Calculated properties

| Compound | Method | Shortest bond from adsorbate Ti to surface N [Å] | Shortest bond from adsorbate Ti to surface Ti [Å] | Shortest bond from adsorbate N to surface Ti [Å] | Longest Ti-C bond length within the adsorbate [Å] | Longest C-C bond length within the adsorbate [Å] | Ti-N bond length within the adsorbate [Å] |
|---|---|---|---|---|---|---|---|
| TiCp(NH) adsorbed on N/Ti-terminated TiN(100) | rev-vdW-DF2 | 1.98 | 2.83 | 2.05 | 2.39 | 1.43 | 1.84 |